Simulation summary

HSE06 hybrid DFT run on C interstitial near the amorphous Al₂O₃/amorphous InGaZn₄O₇ interface, host: amorphous Al₂O₃, depth from interface 2: 2.0 Å, coordination at charge +2: 1 Al + 2 O, at charge 0: 2 Al + 1 O (remark: one site in one model) finished: net spin moment (charge state 0) = 0.00 μB, length of the C atom's shortest bond, to O (charge state 0) = 1.309 Å, intrinsic atomic orbital (IAO) charge of the C atom (charge state 0) = -0.23 e
HSE06 hybrid DFT run on dangling bond on a Ga atom bonded to three N, with Br added, near the interface of SiO₂ on the polar orientations of GaN, distance from interface 1 0.7 Å, within GaN, (0001) Ga-face in contact with SiO₂ (remark: one site in one model; the passivant also bonds to other atoms) finished: net spin moment (charge state +2) = 0.00 μB, length of the Br atom's shortest bond, to O (charge state +2) = 2.026 Å, intrinsic atomic orbital (IAO) charge of the Br atom (charge state +2) = 0.65 e
HSE06 hybrid DFT run on P on Si's site near the interface of SiO2 on the polar faces of 4H-SiC, 1.4 Å into the 4H-SiC from interface 2, the C face, (000-1), of 4H-SiC against SiO2, at a site bonded to 4 C (remark: one site in one model) finished: net spin moment (charge state +1) = 0.00 μB, length of the P atom's shortest bond, to C (charge state +1) = 1.807 Å, intrinsic atomic orbital (IAO) charge of the P atom (charge state +1) = 1.26 e
HSE06 hybrid DFT run on Si_Ga substitutional defect near the Si₃N₄/Al₀.₂₅Ga₀.₇₅N interface, polar-face model, depth 1.5 Å in Al₀.₂₅Ga₀.₇₅N, interface 2 = N-polar (0001̄) Al₀.₂₅Ga₀.₇₅N meeting Si₃N₄, 4 N nearest neighbours (remark: one site in one model) finished: net spin moment (charge state -1) = 0.00 μB, length of the Si atom's shortest bond, to N (charge state -1) = 1.696 Å, intrinsic atomic orbital (IAO) charge of the Si atom (charge state -1) = 1.43 e
HSE06 hybrid DFT run on H interstitial near the a-Al₂O₃/β-Ga₂O₃(2̄01) interface, 0.2 Å into the β-Ga2O3 from interface 1, bonded to 1 O at charge +1, bonded to 3 Al at charge -1 (remark: one site in one model; its depth differs with its charge) finished: net spin moment (charge state +1) = 0.00 μB, length of the H atom's shortest bond, to O (charge state +1) = 0.979 Å, intrinsic atomic orbital (IAO) charge of the H atom (charge state +1) = 0.39 e
HSE06 hybrid DFT run on vacancy on the Ge site near the interface of HfO₂/SiO₂ on Si₀.₇₅Ge₀.₂₅(001) pseudomorphic to Si, d = 4.5 Å from interface 4 on the Si₀.₇₅Ge₀.₂₅ side, lower Si₀.₇₅Ge₀.₂₅ (001) face contacting SiO₂, 1×Ge + 3×Si coordination (remark: one site in one model) finished: net spin moment (charge state +2) = 0.00 μB, shortest distance across the vacancy, Si-Ge (charge state +2) = 2.90 Å
HSE06 hybrid DFT run on interstitial O near the interface of amorphous ZrO2 on amorphous Al2O3, 2.7 Å into the amorphous ZrO2 from interface 1, bonded to 1 Al + 1 O at charge +2, bonded to 3 Al at charge -2 (remark: one site in one model; the defect moves or rebonds away from this site; its depth differs with its charge) finished: net spin moment (charge state +1) = 1 μB, length of the O atom's shortest bond, to O (charge state +1) = 1.290 Å, intrinsic atomic orbital (IAO) charge of the O atom (charge state +1) = -0.20 e, largest Hirshfeld spin of one atom, on O (charge state +1) = 0.45 μB
HSE06 hybrid DFT run on N-on-O substitutional defect near the amorphous Al₂O₃/amorphous InGa₃Zn₂O₈ heterointerface, site with 2 Ga and 2 Zn neighbors in amorphous InGa₃Zn₂O₈, 2.5 Å away from interface 1 (remark: one site in one model) finished: net spin moment (charge state 0) = 1 μB, length of the N atom's shortest bond, to Ga (charge state 0) = 1.890 Å, intrinsic atomic orbital (IAO) charge of the N atom (charge state 0) = -0.78 e, largest Hirshfeld spin of one atom, on N (charge state 0) = 0.78 μB
HSE06 hybrid DFT run on a Si vacancy near the interface of SiO2 on Si0.75Ge0.25(110) strained to Si, 6.7 Å into the Si0.75Ge0.25 from interface 1, at a site bonded to 2 Ge + 2 Si (remark: one site in one model) finished: net spin moment (charge state -3) = 1 μB, shortest distance across the vacancy, Si-Ge (charge state -3) = 3.04 Å, largest Hirshfeld spin of one atom, on Si (charge state -3) = 0.17 μB
HSE06 hybrid DFT run on an O vacancy near the interface of GeO2 on Ge(111), 0.6 Å into the amorphous GeO2 from interface 1, at a site bonded to 2 Ge (remark: one site in one model) finished: net spin moment (charge state +1) = 1 μB, shortest distance across the vacancy, Ge-Ge (charge state +1) = 4.72 Å, largest Hirshfeld spin of one atom, on Ge (charge state +1) = 0.51 μB
HSE06 hybrid DFT run on Ga on Hf's site near the interface of amorphous HfO2 on amorphous In3GaZn2O8, 0.7 Å into the amorphous HfO2 from interface 2, at a site bonded to 8 O (remark: one site in one model) finished: net spin moment (charge state -1) = 0.00 μB, length of the Ga atom's shortest bond, to O (charge state -1) = 1.880 Å, intrinsic atomic orbital (IAO) charge of the Ga atom (charge state -1) = 1.02 e
HSE06 hybrid DFT run on V_O+SH near the interface of amorphous SiO₂ on amorphous InGaZnO₄, depth in a-InGaZnO₄ = 0.8 Å, relative to interface 1 (remark: one site in one model; the passivant doesn't stay bonded at the defect) finished: net spin moment (charge state +5) = 0.00 μB